Within DFT (r2SCAN), BaMg2Ag3 (Cmcm, #63) is found to have an interband ε2 (3 eV) of 4.5 and an interband ε2 (5 eV) of 3.4.